According to r2SCAN+U, Bi2MnO4 (Imm2) has a shear modulus μ of 34 GPa and an E-modulus of 87 GPa.
At the HSE06 level, NaCaSnBrCl4 (Cm) shows a calculated minimum vertical gap between the valence and conduction bands of 2.73 eV and a calculated E_gap with SO coupling of 2.64 eV.
According to r2SCAN+U, AlTiO3 (C2) has a calculated density of 4.23 g/cm³ and a decomposition energy ΔEd (compound minus competing phases) of 52 meV atom⁻¹.
According to r²SCAN, NiInCr4S8 (F-43m) has a V/N of 18 Å³/atom.
According to G0W0 from r2SCAN, Si3B3O9N (P-6c2) has a calculated direct QP gap (G₀W₀+SOC) of 8.00 eV and a calculated energy of the minimum direct gap above Eg in G₀W₀ with SO coupling of 0.00 eV.
According to r2SCAN+rVV10, ordered ZnTe0.5Se0.5 (P-4m2) has a calculated density of 5.56 g/cm³, a decomposition energy ΔEd (compound minus competing phases) of 25 meV atom⁻¹ and an atomisation energy per atom of 2.80 eV per atom.
According to PBEsol, TaBe2 (Fd-3m) has a V/N of 11 Å³/atom.
At the Boltzmann equation in r2SCAN level, CsScBr4 (P21/c) (temperature: 300) shows an avg. lattice thermal conductivity (LTC) at 300 K with the r2SCAN meta-GGA of 0.28 W/m·K, a r2SCAN BTE phonon thermal conductivity κph in the direction of poorest heat conduction at 300 K of 0.14 W/m·K, a κL anisotropy (max/min) at 300 K from the r²SCAN phonon BTE of 3.06, a mean relative spectral width of the phonon modes at 300 K from Boltzmann transport theory at the r²SCAN level of 7.22 % and a coherence fraction κC/(κP + κC) at 300 K from r2SCAN BTE calculations of 45.50 %.
At the Boltzmann equation in the hybrid HSE06 level, CsRbAl6Ge2Sb4 (Pm) (temperature: 300) shows an average fractional linewidth Γ/ω at T = 300 K from the HSE06 phonon BTE of 4.08 % and a wave-like tunneling fraction of κL at 300 K from the Boltzmann transport equation with HSE06 of 15.58 %.
At the Boltzmann equation in r2SCAN+U level, Mg8Ni3O12 (P3112) (temperature: 300) shows an average frequency-normalised phonon broadening at 300 K at the r2SCAN+U level of 1.7 %.
At the HSE06 level, MgBr2 (P42/mnm) shows a calculated minimum vertical gap between the valence and conduction bands of 4.41 eV, a calculated density of 3.76 g/cm³ and a decomposition energy ΔEd (compound minus competing phases) of 69 meV atom⁻¹. In the lab, MgBr2 (P-3m1) shows a band gap of 8.2 eV. In the lab, MgBr2 (trigonal, P-3m1) shows a density of 3.72 g/cm³.
At the r2SCAN+U level, the (100) surface of BaLaFeO4 (I4mm) shows a surface energy of 1.0 J m⁻².
At the Boltzmann equation in the hybrid HSE06 level, GaCr(BO3)2 (R-3) (temperature: 300) (remark: without scattering by spins) shows a HSE06 lattice thermal conductivity κ_lat at 300 K, averaged over x, y and z of 22.4 W/m·K, a lattice thermal conductivity along the least conductive direction at 300 K (BTE, HSE06) of 20.83 W/m·K and a ratio of κL along the most conductive direction to that along the least conductive at 300 K (Boltzmann transport, HSE06) of 1.11.
According to r2SCAN+U, AlIr5V6O24 (C2/m) has a ΔEf of -1.9 eV per atom.
According to r²SCAN, Ba2Bi3 (I-43d) has a ΔEf of -0.7 eV per atom.
At the HSE06 level, SrGe8 (P-3m1) shows a calculated band gap of 0.0 eV.
At the r2SCAN, with independent particles level, PbLaBi3Nb2O11Te (P21/m) shows a film extinction coefficient at 248 nm of 1.44 and a n_film(248 nm) of 2.57.
At the AMSET without the carriers' screening of phonons (r2SCAN's bands fitted to HSE06's, with spin-orbit coupling) level, löllingite (iron diarsenide) shows a POP share of the total electron scattering rate at 300 K (pure crystal) of 90 %, a ratio of the maximum n-type power factor along the best axis to the worst-axis power factor at the same carrier concentration (AMSET, 300 K) of 4.0, an AMSET-calculated best-axis power factor (PF) at 300 K, maximized over electron concentration of 35.9 μW/(cm K²), an electrical conductivity at an electron concentration of 10¹⁹ cm⁻³ and 300 K (AMSET) of 95 S/cm and a μe (n = 10¹⁹ cm⁻³, 300 K, AMSET) of 59 cm²/(V s).
At the r²SCAN level, Ni2Pt (Immm) shows a calculated density of 14.04 g/cm³, a decomposition energy ΔEd (compound minus competing phases) of 15 meV atom⁻¹, an atomisation energy per atom of 5.08 eV per atom and a density of states at the Fermi level of 1.12 per eV per atom.
At the DD-r2SCANH with spin-orbit coupling level, GeBrF (Pna21) shows an Eg^dir − Eg (DD-r2SCANH) of 0.13 eV.
At the phonons alone in r2SCAN, at 300 K level, ZrGa2 (Cmmm) shows a r2SCAN electron mean free path at 300 K of 9.6 nm.
According to r2SCAN+rVV10, ScGeSbTe4 (Pnma) (temperature: 300) has a maximum directional lattice thermal conductivity at 300 K from the Boltzmann transport equation with r2SCAN of 2.08 W/m·K, a Tr(κL)/3 of the isotopically pure material at 300 K (BTE, r2SCAN functional) of 1.21 W/m·K, a r2SCAN BTE 4ph share of heat-carrying phonon scattering at T = 300 K of 10.4 %, a r2SCAN BTE mean free path Λ50 at 50% thermal conductivity accumulation at 300 K of 15.2 nm, a lattice thermal conductivity along the a axis at 300 K from the Boltzmann transport equation with r2SCAN of 0.70 W/m·K and a lattice thermal conductivity along the b axis at 300 K (BTE, r2SCAN) of 2.08 W/m·K.
At the r2SCAN+rVV10 level, Na2SnGeI3Br3 (R3) shows a bulk modulus K of 18 GPa.
At the a thermal average over PBEsol's bands (fitted to HSE06's) level, SmPN2 (Pmmn) shows a hole conductivity effective mass (HSE06 bands) of 0.697 mₑ.